hexagonal Mg3BiPAs2 (No. 187) was studied in MACE-MPA-0 (machine-learned potential), where its formation energy per atom equals -0.20 eV/atom.
HfSiO4 (P312) was studied in GGA-PBE, where its formation energy per atom equals -3.07 eV/atom. As measured, HfSiO4 (hafnon (zircon structure), I41/amd) has a formation enthalpy of -2050.6 kJ/mol (298 K, drop solution calorimetry).
trigonal lead germanide PbGe11 (No. 156) was studied in GGA-PBEsol, where its formation energy per atom equals 0.09 eV/atom.
V3NbS4Se4 (P-6m2) was studied in PBE+D3(BJ), where its formation energy per atom equals -0.89 eV/atom.
Within GGA-PBEsol, BaPtGe (P-6m2) is found to have a formation energy per atom of -0.77 eV/atom.
Within r²SCAN, hexagonal Co5Ni2SiGe3 (No. 187) (remark: doubtful: it includes the strain energy of another functional's geometry) is found to have a formation energy per atom of -0.13 eV/atom.
Within RPBE, Sc2YAlO6 (R3) is found to have a formation energy per atom of -3.34 eV/atom.
hexagonal tantalum niobium nitride TaNbN2 (No. 174) was studied in GGA-PBEsol (remark: doubtful: it includes the strain energy of another functional's geometry), where its formation energy per atom equals -1.34 eV/atom.
Within GGA-PBEsol, orthorhombic Ca3NAs is found to have a formation energy per atom of -1.17 eV/atom.
Within SCAN, VNb2CN2 (P-6m2) (remark: doubtful: it includes the strain energy of another functional's geometry) is found to have a formation energy per atom of -0.93 eV/atom.
InGaAlP3 (Cm) was studied in GGA-PBEsol, where its formation energy per atom equals -0.38 eV/atom.
trigonal ReSSe (No. 164) was studied in r²SCAN+rVV10 (remark: doubtful: it includes the strain energy of another functional's geometry), where its formation energy per atom equals -0.25 eV/atom.
VGeSi (I4mm) was studied in PET-OMat-S (machine-learned potential), where its formation energy per atom equals -0.22 eV/atom.
orthorhombic NbCrCSi (No. 25) was studied in GGA-PBE, where its formation energy per atom equals 0.00 eV/atom.
Within rev-vdW-DF2, trigonal Mo2SeTe3 (No. 156) is found to have a formation energy per atom of -0.34 eV/atom.
Ge2In2O5 (P-3m1) was studied in rev-vdW-DF2, where its formation energy per atom equals -1.22 eV/atom.